DFT results

Task: estimate the DFT (r2SCAN) result for a Zn atom (bonded to 4 O; 3.19 Å from the defect) (the lower in shift of 2 such) at an O vacancy holding two H (charge 0; as two H on metals; the missing O was bonded to 2 In and 1 Ga; nearest metals Ga at 1.8 Å, In at 2.1 Å, Zn at 3.0 Å, In at 3.2 Å and Zn at 3.4 Å) in a-InGaZnO (In:Ga:Zn = 5:1:6) (remark: not checked against measurements; a learned potential made the glass; includes a lasting rearrangement of the glass; with the core hole its sign may differ).
Answer: initial-state Zn 1s core-level binding energy shift relative to the Zn average in the defect-free film 0.03 eV and initial-state Zn 1s core-level binding energy shift relative to the same atom in the defect-free structure 0.03 eV

Task: estimate the r2SCAN + transition-state theory with r2SCAN vibrations result for TiSi2 (space group Cmcm) (0.2 at.% excess Si) (remark: this method missed its lab check on diffusion in compounds; leaves out a mechanism that could be faster; a lower path may exist).
Answer: diffusion activation energy Q of Si along [010] for net transport, not tracer diffusion, at 300 °C 3.13 eV, base-10 logarithm of the net-transport diffusion coefficient of silicon along [010], as distinct from its tracer value, in cm²/s at 100 °C -41.5, base-10 logarithm of the net-transport diffusion coefficient of silicon along [010], as distinct from its tracer value, in cm²/s at 300 °C -26.7, base-10 logarithm of the net-transport diffusion coefficient of silicon along [010], as distinct from its tracer value, in cm²/s at 400 °C -22.7, pre-exponential D$_{0}$ for net mass transport of Si along [010], non-tracer 5 cm²/s and V$_{a}$ of D_Si parallel to the b-axis (net-transport diffusivity, not tracer) 1.33 atomic volumes

Q: What does hybrid DFT (HSE06) give for a Si atom (bonded to 4 O at 1.60 to 1.64 Å; 5.7 Å into the amorphous SiO2 from the interface) in a stack of a-HfO$_{2}$/a-SiO$_{2}$ stack (model 2) (remark: one small model of the interface)?
A: The Si IAO charge (ground state) is 1.86 e.

Q: What does transition-state theory on PBE0-D3(BJ) give for the gas-phase reaction SiMe2Cl2 + H2O → SiMeCl2(OH) + CH4 (remark: not checked against measurements; the barrier from the reactants' complex may be much higher)?
A: The log10 of the effective first-order rate constant in s⁻¹ for 100 Pa of coreactant at 200 °C is -17.5, the log10 of the effective first-order rate constant in s⁻¹ for 100 Pa of coreactant at 300 °C is -14.0 and the log10 of the effective first-order rate constant in s⁻¹ for 100 Pa of coreactant at 400 °C is -11.6.

Task: estimate the r2SCAN+rVV10 result for an unsupported 6-cation-layer (001) slab cleaved from ferroelectric o-HfO$_{2}$ (Pca21) (polar axis c, 1×2 cell, with 2 × (OH⁻ added on the positive face and H⁺ added on the negative face), doped with 2 Nd for Hf and 1 O vacancy per 52 Å² cell, dopants in the outermost cation layer at the polarization's negative face) (remark: not checked against measurements).
Answer: solution energy (taking up hexagonal Nd2O3 and giving off monoclinic HfO2) -0.679 eV per Nd

Q: What does DFT (r2SCAN) give for a vacancy of Zn next to interstitial H in wurtzite ZnO (space group P63mc) (charge -1, Cs symmetry, atom: the defect's H, with 1 O as neighbours) (remark: further local modes may be missing)?
A: The d(H···O) to the closest acceptor that O–H points towards is 2.51 Å, the R(O···O) to the nearest acceptor faced by the O–H group is 3.22 Å and the ∠O–H···O (nearest acceptor faced by O–H) is 129 deg.

Q: What does transition-state theory on HSE06-D3(BJ)//r2SCAN+rVV10 give for the reaction O-H* + MoOCl4 → O-MoOCl3* + HCl at a full inhibitor layer of bis(dimethylamino)dimethylsilane (bound by SiMe2(NMe2)2 + H* → SiC4H12N* + C2H7N; 2.1 per nm²), less one molecule per cell, on amorphous SiO$_{2}$ film surface with an areal OH density of 4.1/nm² (1.45 nm² cell, gas at 10 Pa) (remark: not checked against measurements; its electronic state is in doubt; one patch of a glass that a learned potential made; the adsorbed precursor is ionized, so this holds only at about one per cell; the reference layer relaxed to a lower form; the slab has a lower form; with estimated vibrations)?
A: The activation energy of the reaction from the adsorbed state, from the local Arrhenius slope at 400 °C is 0.96 eV and the common logarithm of the forward reaction rate coefficient (per second, from the adsorbed state) at 400 °C is 5.7.

Task: estimate the r2SCAN+rVV10 result for the reaction Si-C + HBr → Si-Br + H-C of one molecule with one Si-C bond in hydrogenated amorphous SiCN with 39 atomic percent hydrogen (simulated as Si$_{36}$N$_{22}$C$_{28}$H$_{54}$) (at one 1.87 Å bond picked as typical, with the attacked Si bonded to 1 N and 3 C, and the leaving C to 2 H and 2 Si at angles of 105°, 113° and 117° to the bond, in the product) (remark: the glass is a bond-switching model).
Answer: Si···C separation of the attacked centre and the leaving atom 3.48 Å, interatomic distance from the attacked Si center to the Br of the reacting molecule 2.24 Å, interatomic distance between the reacting molecule's Br and the migrating H 2.81 Å and distance of the transferred hydrogen atom from the leaving carbon atom 1.09 Å

Task: estimate the PBE0-D3(BJ)/SMD//B3LYP-D4 result for the aqueous cleavage of the Ti-N bond of Ti(NH2)3-NHTi(NH2)3 (a cluster model of a nitrogen-rich nitride of Ti) by HF2⁻ (3 further explicit waters, etchant at 1 mol/L, a path on which the metal first binds the new group) (remark: this method missed its lab check; the change with temperature is unreliable; the metal has fewer neighbors than in many solids, so may react far more easily than its film; the metal may hold too few waters; ωB97M-V's barriers on metals are below measured ones; forms with a further bridge, which can be much lower, were left out).
Answer: log10 of the per-bond transition state theory rate in s⁻¹ at 80 °C in 1 M etchant 6.4

Task: estimate the ωB97X-D3(BJ) result for gaseous SiHF2Br (name: bromodifluorosilane).
Answer: Si Hirshfeld charge 0.49 e, H Hirshfeld charge -0.05 e, Hirshfeld charge on each F atom -0.18 e and Br Hirshfeld charge -0.07 e

Q: What does r2SCAN on r2SCAN+rVV10 geometries give for a Br atom (bonded to Si of the surface) of reacted Br2 (split into Br (on Ge) and Br (on Si)) on Si0.5Ge0.5(100)-(2×1), with one H on each dimer atom (coverage 0.82 per nm²) (remark: one random arrangement of the alloy; other products may be lower)?
A: The ground-state partial charge on Br from Bader analysis is -0.67 e, the final-state partial charge on Br from Bader analysis, including the charge of the core hole is 0.04 e and the change in adsorbate Bader electron population from the ground state to the core-hole state (overestimates electron transfer) is 0.26.

Q: What does rev-vdW-DF2 give for decomposition of surface-bound cyclo[CH(SiI$_{2}$)CHCHCHCH] to surface cyclopentadienyl and surface SiI$_{2}$ on TaSi$_{2}$(10-12) terminated by Si?
A: The TS Si···C distance (bond cleavage) is 2.41 Å, the imaginary frequency of the transition state (magnitude, rigid slab) is 230 cm⁻¹, the net Bader charge of the adsorbate at the transition state is -1.50 e and the zero-point vibrational energy correction to the forward reaction barrier is -0.09 eV.

Task: estimate the DFT (r2SCAN) result for an O atom (bonded to 1 In, 1 Ga and 1 Zn at 1.83 to 2.17 Å) (the higher in coupling of 2 such) in InGaZnO$_{4}$ (amorphous) (defect-free, quenched sample 4) (remark: such values missed their lab check; a learned potential made the glass).
Answer: ¹⁷O quadrupole coupling C_Q (eQV_zz/h) 5.40 MHz and electric-field-gradient (EFG) asymmetry η 0.24

Task: estimate the PBE0-D3(BJ)/SMD//B3LYP-D4 result for the aqueous oxidation of the Si-Si bond of SiH(SiH3)2-SiH3 (a cluster model of silicon) by peracetic acid with HF (3 further explicit waters, etchant at 1 mol/L, its parts already together, one-step oxidation) (remark: this method missed its lab check).
Answer: Gibbs free energy of the reactant complex relative to the separated reactants at 25 °C 24.5 kJ/mol, Gibbs energy of the transition state relative to the separated reactants (2 Si-O bonds form, Si-Si breaks, O-O breaks and 2 H transfers, 25 °C) 108.1 kJ/mol and product-complex free energy at 25 °C, referenced to the free reactants -434.7 kJ/mol

Task: estimate the B2GP-PLYP-D3(BJ)//ωB97X-D3(BJ) result for the dissociative attachment process e + HfFCl$_{3}$ → Cl + HfFCl$_{2}$⁻ in the gas phase (remark: not checked against measurements).
Answer: minimum energy thermochemically required for the reaction at 0 K 3.94 eV

Q: What does LAK give for Ti_Al in the TiN(001)/a-Al$_{2}$O$_{3}$/TiN(001) stack with 5.2 excess O per nm² (2.2 Å from the electrode's outer plane at interface 1, at a site bonded to 1 N + 5 O, 8.6×10¹³ per cm²) (remark: one site in one model)?
A: The Bader charge transfer from defect to electrode, in electrons gained by the electrode is 0.31 and the charge state of the Ti atom by Bader charge partitioning is 2.35 e.

Task: estimate the rev-vdW-DF2 result for the reaction Ru(cymene)(tmm)* → Ru(CH2C(CH)CH2)(cymene)* + H* on Ru(0001) (cymene: p-cymene, tmm: trimethylenemethane) (remark: this method puts whole depositions too far uphill).
Answer: reaction energy at infinite separation of the adsorbed species -2.90 eV

Q: What does r2SCAN+rVV10 with HSE06 band edges give for the N interstitial ($\mathrm{N_{i}}$) in 2H-Se$_{2}$W (space group P6$_{3}$/mmc, no. 194) (remark: a lower state may be missing)?
A: The no-phonon line energy for electron trapping by the defect in charge state 0 is 0.83 eV, the d$_{FC}$ (electron capture, initial charge state 0) is 0.10 eV, the average phonon energy ⟨ħω⟩ for electron trapping at a defect of charge 0 is 26 meV, the lower bound on the Huang–Rhys factor S for electron capture in charge state 0 is 3.7, the classical barrier for nonradiative electron capture in the 0 charge state is 1.40 eV and the emission linewidth at room temperature for electron capture by the 0 charge state is 0.17 eV.

Task: estimate the transition-state theory on ωB97M-V//r2SCAN+rVV10 result for MoO2Cl2 adsorbed on a full inhibitor layer of dichlorodimethylsilane (bound by SiMe2Cl2 + H* → SiC2H6Cl* + HCl; 3.6 per nm²) on amorphous Al$_{2}$O$_{3}$ film surface with an areal OH density of 7.2/nm² (1.11 nm² cell, gas at 10 Pa) (remark: not checked against measurements; one patch of a glass that a learned potential made; the slab has a lower form; with estimated vibrations).
Answer: log10 θ$_{mol}$,eq (fractional, non-reactive) at 400 °C -9.8

Task: estimate the HSE06 at r2SCAN's lattice result for a complex of a N-on-As substitution and the As vacancy (NAs–VAs) in zinc blende AsGa (charge -1, C1 symmetry).
Answer: mean N–Ga distance over 4 neighbors of the defect N atom in a 64-site cell with one k-point 2.073 Å

Q: What does transition-state theory on ωB97M(2)//PBE0-D3(BJ) give for the gas-phase reaction ZrCp2Cl2 + HF → ZrCpFCl2 + CpH (remark: not checked against measurements; the barrier from the reactants' complex may be much higher)?
A: The log10 of the effective first-order rate constant in s⁻¹ for 100 Pa of coreactant at 200 °C is -8.6, the log10 of the effective first-order rate constant in s⁻¹ for 100 Pa of coreactant at 300 °C is -6.6 and the log10 of the effective first-order rate constant in s⁻¹ for 100 Pa of coreactant at 400 °C is -5.3.

Q: What does ωB97M-V//ωB97X-D3(BJ) give for gas-phase fragmentation of the TiH$_{2}$F⁻ anion to F⁻ and neutral TiH$_{2}$ (remark: not checked against measurements)?
A: The reaction energy for dissociation at 0 K is 4.09 eV.

Task: estimate the ωB97M-V//PBE0-D3(BJ) result for the gas-phase reaction InH2(SiH3) → InH(SiH3) + H (remark: not checked against measurements).
Answer: ΔH$_{diss}$(298 K) of the bond 297.0 kJ/mol, reaction free energy at 298 K and 1 bar 267 kJ/mol, reaction free energy at 500 K and 1 bar 246 kJ/mol and reaction free energy at 700 K and 1 bar 225 kJ/mol

Task: estimate the r2SCAN+rVV10 result for a single Co adatom at an A step (with a square microfacet) of Cu(111) (remark: this method missed its lab check on barriers).
Answer: hop barrier on the terrace at the top of the step 0.041 eV, activation energy for adatom hopping along the foot of the step 0.335 eV, hopping barrier for interlayer transport down the step, measured from the upper-edge site 0.692 eV, Ehrlich–Schwoebel barrier for hopping (step-descent saddle energy minus terrace saddle energy) 0.649 eV, E$_{a}$ for step descent by exchange (initial state at the upper step edge) 0.372 eV and step-edge (Ehrlich–Schwoebel) barrier for interlayer exchange, descent saddle minus terrace saddle 0.329 eV

Task: estimate the r2SCAN+rVV10 result for BuNH2 adsorbed on TiN(111), with a full layer of O in the places of the next N, and H on one O in three (coverage 1.08 per nm², intact) (remark: an idealized termination; at best metastable, as a reacted form is lower in r2SCAN+rVV10).
Answer: d$_{min}$(H···N) for O-H···N hydrogen bonds donated by the surface 1.42 Å and largest C-N bond length change, adsorbed minus free molecule 0.014 Å

Q: What does DFT-PBEsol give for wurtzite AlN with B on 4.17% of the cation sites ((0001) film at +1% biaxial strain, one quasi-random Al46B2N48 cell, single domain) (remark: not checked against measurements)?
A: The second-order elastic constant C11 is 367 GPa, the second-order elastic constant C12 is 124 GPa, the second-order elastic constant C13 is 108 GPa, the second-order elastic constant C33 is 334 GPa and the second-order elastic constant C44 is 117 GPa.

Task: estimate the DFT-PBEsol result for vacancy-compensated 12.5 cation% Al-doped HfO$_{2}$ in the polar Pca21 structure (3.12% of O sites vacant, layer-by-layer dopant filling of adjoining cation planes stacked along a) (stress-free, Hf28Al4O62 cell, uniform polarization reversal with the polar and spacer layers swapping roles) (remark: not checked against measurements).
Answer: switching barrier E$_{b}$ 43.2 meV per formula unit, energy offset of the reversed-polarization state from the starting state, without dopant migration 17.7 meV per formula unit and ½ΔP on switching, c-axis component 38.5 μC/cm²

Task: estimate the hybrid DFT (HSE06) result for a Li-on-In substitution (LiIn) in zinc blende InP (space group F-43m, no. 216) (charge -2).
Answer: isotropic on-site force constant of Li 3.7 eV/Å²

Q: What does LAK on r2SCAN geometries give for an O atom (bonded to 1 In and 3 Zn; 3.12 Å from the defect) at an O vacancy (charge 0; the missing O was bonded to 1 In and 3 Zn; nearest metals In at 1.7 Å, Zn at 1.8 Å, Zn at 1.9 Å, Zn at 2.3 Å and Zn at 3.4 Å) in non-crystalline In-Zn oxide of metal composition In:Zn = 1:3 (remark: such values missed their lab check; a learned potential made the glass; the sign means little, as η is near 1)?
A: The ¹⁷O quadrupole coupling C_Q (eQV_zz/h) is 1.54 MHz.

Task: estimate the DFT (LDA) result for tetragonal P42/nmc HfO$_{2}$ with Si substituting 6.25% of the cations (clamped to the polar phase's (001) plane at -2% biaxial strain, in its own lowest orientation, one quasi-random Hf30Si2O64 cell) (remark: the same calculation in r2SCAN+rVV10 missed its lab check; the tetragonal cell is distorted, and is tetragonal only on average).
Answer: tr(ε^S)/3 (static, relative) 38.9, static ε$_{r}$ normal to the film (constant strain, C$_{4}$ axis along the film normal) 30.7, lowest principal static κ at fixed strain 18.9, median principal value of the static relative permittivity tensor, constant strain 25.7 and highest principal static k value at fixed strain 72.0

Q: What does CCSD(T)//ωB97X-D3(BJ) give for gaseous AsH2(NH2) (name: aminoarsine) (remark: not checked against measurements)?
A: The ionisation energy (vertical) is 9.99 eV and the AIE is 8.72 eV.

Q: What does harmonic transition-state theory on rev-vdW-DF2 give for the reaction Al(N(CH3)2)3* → Al(N(CH3)2)2* + N(CH3)2* on Al-terminated θ-CuAl2(001) (remark: this method missed its lab check on barriers)?
A: The log10(k$_{f}$/s⁻¹) at 200 °C is 4.4, the log10(k$_{f}$/s⁻¹) at 300 °C is 6.0, the log10(k$_{f}$/s⁻¹) at 400 °C is 7.1, the 300 °C reverse rate constant per site at unit coverages, log10(k/s⁻¹) is 6.3 and the log10 of the reaction probability per gas-surface collision at 300 °C is 0.0.